[r2SCAN+rVV10] 2D heterostructure hafnium disulfide/MoSTe (remark: unreliable, as it has next to no gap): interlayer binding energy = 16.4 meV/Å², interlayer separation = 3.62 Å, interfacial dipole = 0.518 eV
[r2SCAN+rVV10] beryllium sulfide (110) [F-43m] on a copper gallium diselenide (101) [I-42d] substrate: ideal work of separation (W_sep) = 0.246 J/m^2, minimum interfacial distance = 2.22 Å, interfacial dipole = -0.252 eV
[r2SCAN+rVV10] vanadium aluminum carbide (0001) [P63/mmc] on a zirconia (100) [P42/nmc] substrate, fit 2 (remark: this method failed a lab check: work of separation): ideal work of separation (W_sep) = 2.33 J/m^2
[r2SCAN+rVV10 with HSE06 band edges] C2/m HgCdO2(100) on Fd-3m Si(111): band offset VBM(film) − VBM(substrate) = -0.829 eV, band offset CBM(film) − CBM(substrate) = -0.0945 eV